DFT results

TiAlN2 [I41/amd], interstitial V, an ordered alloy
functional: r2SCAN
remark: not checked against measurements; a lower, disordered structure isn't counted; it pushes an atom of Al off its site
V defect formation energy (reference: elemental bulk V): 8.43 eV

hydroxylated monoclinic HfO2(-111), with 2.3 terminal OH, 2.3 bridging OH and 2.3 H2O per nm², N atom (in C8H24N4Ta; bonded to 2 C and Ta; one of 3 alike) of the adsorbed product of the step O-H* + Ta(NMe2)5 → O-Ta(NMe2)4* + HNMe2, coverage 0.76 per nm²
functional: HSE06 ΔSCF on r²SCAN+rVV10 geometries
remark: not checked against measurements; the product may have lower forms
core-level N 1s binding-energy shift relative to N bonded to 2 C and Ta in gaseous Ta(NMe2)5, a mean over 5 such atoms: -0.24 eV

CH3OH/Mo(321) with 1.2 preadsorbed C6H5C2H5 per nm², 1.67 nm² cell, PhEt: ethylbenzene
functional: r²SCAN+rVV10//rev-vdW-DF2
remark: the same calculation in rev-vdW-DF2 missed its lab check on clean surfaces; the clean surface's cell may differ in width
adsorption energy difference from the bare surface (positive if weaker): 0.18 eV

amorphous In-Ga-Zn oxide (In:Ga:Zn = 1:3:6), Zn atom (bonded to 4 O at 1.89 to 2.07 Å), defect-free, quenched sample 7
functional: r²SCAN with semicore states
remark: such values missed their lab check; a learned potential made the glass
⁶⁷Zn quadrupole coupling constant (C_Q): 16.0 MHz

wurtzite GaN [P63mc], v_N–Zn_Ga pair, in its lowest form at each charge
functional: HSE06
remark: not checked against measurements
V_rel (q = +2, EF = VBM): 11.1 Å3
relaxation volume in charge state +2 with the Fermi level at the conduction band minimum: 23.3 Å3
strain derivative of the defect formation energy, dE_f/dε, for biaxial tension in the (001) plane, q = +2, EF at the VBM: -264 meV/%
strain derivative of the defect formation energy for uniaxial stress along [100] (tensile strain positive), charge state +2, EF at the VBM, minimum over defect orientations: -101 meV/%
maximum strain derivative of the defect formation energy over orientations, uniaxial tension along [100], charge state +2, Fermi level at the VBM: -84 meV/%

gaseous BCl2(NC4H8), name: dichloro(pyrrolidino)borane
functional: ωB97X-D3(BJ)
center-to-ligand B-Cl separation: 1.770 Å
internuclear separation R(B–N): 1.381 Å
∠Cl–B–Cl: 118 °
Cl–B–N interatomic angle: 121 °

a Si dangling bond (backed by two Si and one O) with added H near the interface of Al2O3/SiO2 on Si(001), 0.6 Å into the Si from interface 1, the upper (001) face of Si against SiO2
functional: HSE06
remark: one site in one model
net spin moment of the cell at charge 0: 0.00 Bohr magnetons

amorphous ternary oxide containing gallium and zinc in a mole ratio of 1 to 2, Ga atom (neighbours O at 1.81, 1.82, 1.89 and 1.94 Å; nearest metal Zn at 2.86 Å; 3.39 Å from the defect) at an O vacancy holding one H (charge 0; as H on metal; the missing O was bonded to 2 Ga and 1 Zn; nearest metals Zn at 1.6 Å, Ga at 2.0 Å, Ga at 2.6 Å, Ga at 3.2 Å and Zn at 3.2 Å)
functional: r2SCAN
remark: a learned potential made the glass; it may ionize in a larger cell; this form is never the stable one in HSE06
s-like net spin within the atom's PAW radius: 0.004 electrons
on-site p spin magnetisation within the PAW radius: 0.003 electrons
spin-up minus spin-down d occupation in the atom's PAW sphere: 0.001 electrons

β-Si3N4(10-10) with surface densities of 4.5 nm⁻² for NH2 and 4.5 nm⁻² for NH, band of the Si-N stretch of NH2 bonded to Si (mixed with the antisymmetric Si-N stretch of NH bonded to two Si; 4 modes per cell) at the reacting site before the step N-H* + Hf(NMe2)4 → N-Hf(NMe2)3* + HNMe2, 1.3 nm² cell
functional: PBEsol
remark: not checked against measurements
surface-normal component of the infrared intensity per cell: 130 km/mol

cubic O3Y2 [Ia-3], Zr_Y–Hf_Y pair, charge 0, on the Y site with 6 O at 2.25 to 2.33 Å
functional: r2SCAN
remark: such values missed their lab check
initial-state O 1s BE shift vs. pristine bulk (one atom, 3.9 Å from defect center): 0.37 eV
initial-state O 1s BE shift vs. pristine bulk (one atom, 4.2 Å from defect center): 0.16 eV
initial-state O 1s BE shift vs. pristine bulk (one atom, 4.3 Å from defect center): 0.25 eV

SiO2(101) surface (α-cristobalite) bearing 4.9 OH/nm² as single silanols, reaction O-Mn(EtCp)* + NH3 → O-Mn(NH2)* + EtCpH (co-reactant's ligand exchange; following O-H* + Mn(EtCp)2 → O-Mn(EtCp)* + EtCpH; the grafted Mn is bonded to one O and one OH of the surface), 1.63 nm² cell
functional: HSE06-D3(BJ)//r²SCAN+rVV10
remark: r2SCAN+rVV10 missed its lab check on barriers; a lower path may exist; other bonds change too
barrier for the back reaction of the adsorbed products: 1.46 eV

gas-phase dissociative ionization e⁻ + Hf(NMe2)3(SMe) → Hf(NMe2)2(SMe)⁺ + NMe2 + 2 e⁻
functional: r²SCAN-D4//ωB97X-D3(BJ)
remark: not checked against measurements
thermochemical reaction threshold ΔE(0 K): 9.52 eV